RPBE//rev-vdW-DF2 gives the reaction Ni(dmap)2* → Ni(dmap)* + dmap* on Ni/Si-terminated NiSi(010) (axes b < a < c) (dmap: 1-dimethylamino-2-propoxide) (remark: this method puts whole depositions too far uphill; may include a sideways shift of the top layer, which this method favours) a ΔEr (each adsorbed species calculated separately) of -1.91 eV.

RPBE//rev-vdW-DF2 gives the transfer of one hydrogen atom from HCOOH* to the surface, leaving COOH*, on Rh(111) initially covered with 1.9 EtCp groups/nm² (periodic surface cell of 1.57 square nanometres) (remark: not checked against measurements) a ΔEr (each adsorbed species calculated separately) of -0.68 eV.

r2SCAN+rVV10//rev-vdW-DF2 predicts that Al(CH₃)₃F_ads + MoF₅_ads → Al(CH₃)₂F_ads + Mo(CH₃)F₅_ads over Mo(111) (remark: this method puts whole depositions too far uphill) has a ΔEr (each adsorbed species calculated separately) of -0.89 eV.

optB88-vdW//rev-vdW-DF2 predicts that the elementary step *HI → *H + *I on the Si-terminated (111) surface of CoSi₂ (remark: not checked against measurements) has a ΔEr (each adsorbed species calculated separately) of -1.35 eV.

r2SCAN on r2SCAN+rVV10 geometries predicts that the reaction Se-Se + H2S → Se-SH + H-Se of one molecule with one Se-Se bond in amorphous-phase GeSe₂ (at one 2.36 Å bond picked as typical, with the attacked Se bonded to 1 Ge and 1 Se, and the leaving Se to 1 Se and 1 Ge at an angle of 101° to the bond) (remark: the same calculation in r2SCAN+rVV10 missed its lab check on reaction energies; a learned potential made the glass) has a ΔE_rxn (vs. free molecule + empty glass, negative = favourable) of 0.55 eV.

rev-vdW-DF2//r2SCAN+rVV10 predicts that the etch step (*N)(*O)2SiF + HCl(g) → (*O)2SiClF···*NH (HCl adding across the Si-N back bond) on amorphous Si₂N₂O surface with 1.7 NH₂/nm², 3.4 OH/nm² and 3.4 NH/nm² (at the Si that starts bonded to F at 1.59, O at 1.62, O at 1.62 and N at 1.70 Å, 1.18 nm² cell) (remark: not checked against measurements; one patch of a glass that a learned potential made; one site of one small amorphous model; the surface is metastable, as it has a lower form) has a product energy relative to the separated reactants at the best site found of -0.28 eV.

PBE0-D3(BJ) on r2SCAN+rVV10 geometries gives the reaction Sc-O + HF → Sc-F + H-O of one molecule with one Sc-O bond in amorphous-phase Sc₂O₃ (one reaction site selected for a low transition state, bond length 2.18 Å, 7 O on the attacked Sc, 4 Sc on the leaving O, angles to that bond at O of 98°, 104° and 143°) (remark: the same calculation in r2SCAN+rVV10 missed its lab check on reaction energies; a learned potential made the glass; other bonds change too; the search is unsure in glasses with a metal; the molecule falls apart with no barrier; the attacked bond doesn't fully break) a ΔE_rxn (vs. free molecule + empty glass, negative = favourable) of -1.12 eV.

r2SCAN+rVV10//rev-vdW-DF2 predicts that the reaction cyclo[C(CC)CCCHCH]* → CHCHC(CC)CC* on Al/Ru-terminated RuAl(110) (remark: not checked against measurements; the slab's lower magnetic state isn't used) has a ΔEr (each adsorbed species calculated separately) of 0.79 eV.

optB88-vdW//rev-vdW-DF2 predicts that the reaction Si2H6* → 2 SiH3* on Ru(0001) precovered with 11.8 F per nm² (1.02 nm² cell) (remark: not checked against measurements; it may split as it lands; an adsorbed state may be short-lived) has a ΔEr (each adsorbed species calculated separately) of -0.46 eV.

optB88-vdW//rev-vdW-DF2 gives the reaction SiH3CH3* → CH3* + SiH3* on Si-terminated NbSi2(10-12) precovered with 13.7 Si per nm² (1.53 nm² cell) (remark: not checked against measurements; the surface itself rearranges; the layer rearranges into a higher form than its reference, and a lower one may exist; the layer has a lower arrangement that the search missed) a ΔEr (each adsorbed species calculated separately) of -0.98 eV.

rev-vdW-DF2 predicts that the step cyclo[CH(SiCl)CHCHCHCH]* → (C5H5)* + SiCl* on Mo/Si-terminated tetragonal MoSi₂(110) (remark: not checked against measurements) has a ΔEr (each adsorbed species calculated separately) of 0.27 eV.

rev-vdW-DF2//r2SCAN+rVV10 predicts that the etch step *TaF3 + *F → TaF4(g) (the Ta is an adatom, and takes F from the terrace) on Ta(110) with 0.8 F/nm² on the terrace (in-plane supercell area: 1.23 nm2) (remark: not checked against measurements; its electronic state is in doubt) has an energy change of the surface reaction up to the adsorbed products, without desorption of -0.26 eV.